Computed values

The (01-15) surface of CuPt-ordered Ga2AsP in R3m was studied in DFT (r2SCAN) (remark: may be polar), where its surface energy equals 1.1 J m⁻².

Ba₄NiO₅ in P4/nmm was studied in DFT (r2SCAN) (remark: without LO-TO splitting), where its highest phonon wavenumber at q = 0 (without LO–TO splitting) equals 505 cm-1.

Ni₁₃O₁₄ in R-3 (double counting: following, bands: r2scan, kelvin: 600) was studied in r2SCAN+DMFT at 600 K, where its relative resistivity variation (assumed scattering rate 1/τ → 0.1/τ) equals 8 %, its S²σ (paramagnetic, DMFT, T = 600 K) equals 9.3 μW/(cm K²) and its κ_el (DMFT, PM phase, T = 600 K) equals 2.4 W/(m·K).

Within hybrid DFT (HSE06), marcasite lithium superoxide in Pnnm is found to have a largest local moment of 0.29 μB, a net magnetization of 0.00 T and an energy by which FM order is favored over the best competing order of -26 meV per magnetic atom.

Within DFT (r2SCAN), the (11-1) surface plane of LuYO₂(O₂) in Cm is found to have a surface energy of 1.0 J m⁻².

beryllium phosphorus nitride in P2₁/m was studied in DFT (r2SCAN), where its net magnetization equals 0.0 μB per atom.

a Mg₃Ga₈Se₉S₆(100) slab in P1 was studied in DFT (r2SCAN), where its surface energy equals 0.5 J m⁻².

Mg₃Ni₄O₈ in P1 was studied in r2SCAN+U (remark: the magnetic order is undecided), where its largest local moment equals 1.66 μB, its net magnetization equals 0.05 T and its energy by which FM order is favored over the best competing order equals -60 meV per magnetic atom.

NaAg₇Ta₈O₂₄ in R3 was studied in at 0 K, r2SCAN, where its largest linear electro-optic coefficient at constant strain equals 134.50 pm/V, its constant-strain EO figure of merit n³r in the most favorable direction equals 1837.4 pm/V and its maximum ratio of clamped n³r to the dielectric constant in the field direction equals 3.23 pm/V.

Ni3CuAl5 in R3m was studied in DFT (r2SCAN), where its shear elastic modulus equals 69 GPa and its modulus of elasticity in tension equals 180 GPa.

CdGe₆Te₇ in R3 was studied in DFT (r2SCAN), where its E_f equals -0.1 eV per atom.

Within Meep, on r2SCAN, Sc₂ZrRu₃ in P-3m1 is found to have a wire grid polarizer contrast ratio at 365 nm of 51.6 dB and a WGP transmittance at 365 nm of 60 %.

Within Boltzmann equation in r2SCAN, with O's mass set to 8, lutetium oxyhydride in Pnma (temperature: 300, grain: 20, mass of: O, mass: 8.0) is found to have an average lattice thermal conductivity at 300 K for a grain size of 20 nm (BTE, r2SCAN, atomic mass of one element modified) of 4.50 W/(m·K).

Within DFT (r2SCAN), TlAgZn₂As₂S₆ in I-42m is found to have a V/N of 23 A^3/atom.

Within DFT (r2SCAN), La₂NiSe₂S₂ in I4/mmm is found to have a net magnetization of 0.0 μB per atom.

Mg₆Ti₂VO₅N₄ in P2/c was studied in DFT (r2SCAN), where its E_f equals -2.4 eV per atom.

Within DFT (r2SCAN), NbC6 in R-3m is found to have a shear elastic modulus of 100 GPa and a modulus of elasticity in tension of 270 GPa.

Within r2SCAN, harmonic, ordered ZnZr₀.₉₃₇₅Ti₀.₀₆₂₅N₂ in Pm is found to have a r2SCAN frequency of the lowest optical mode at Γ (negative values denote imaginary frequencies) of 67 cm-1, a largest vibrational wavenumber at the Brillouin-zone centre (r2SCAN, LO shift omitted) of 750 cm-1, a lowest cell-doubling phonon frequency (r2SCAN, negative if imaginary) of 34 cm-1, a most negative vibrational frequency with the r2SCAN meta-GGA (0 if all frequencies are real) of 0 cm-1, a maximum phonon energy ħω_max (r²SCAN) of 759 cm-1 and a mean vibrational frequency from the r²SCAN functional of 353 cm-1.

Sr2LaO3 in I4/mmm was studied in r2SCAN+rVV10, where its density equals 5.94 g/cm^3, its energy relative to competing phases equals 49 meV/atom, its cohesive energy equals 5.81 eV per atom and its density of states at the Fermi level equals 0.22 per eV per atom.

Within DFT (r2SCAN), ordered Ge₀.₅Si₀.₅Se₂ in I-4 is found to have a B_0 of 22 GPa.

GeNb₉O₉Br₂₀F in Cm was studied in DFT (r2SCAN), where its B_0 equals 18 GPa.

LiCaPdAgSb₂ in R3m was studied in r2SCAN+rVV10, where its optical transmission window width above the lowest-energy plasmon equals 0.00 eV, its spectral bandwidth of optical hyperbolicity equals 0.00 eV, its C* equals 43, its perceptual lightness L* equals 43, its a* equals 33 and its colour coordinate b* equals -26.

Y₂Co₂Al in Immm was studied in DFT (r2SCAN), where its net magnetization equals 0.5 μB per atom.

Cu3InTe2I2 in P-4m2 was studied in DFT (r2SCAN), where its V/N equals 29 A^3/atom.